DFT results

Compound & Symmetry & Theory & Total magnetic moment per atom [Bohr magnetons per atom] \\
\hline
CaC₂O₅ & Fdd2 & r2SCAN & 0.0 \\
Cs₄Cu₄Fe₃S₈ & I222 & r2SCAN & 0.2 \\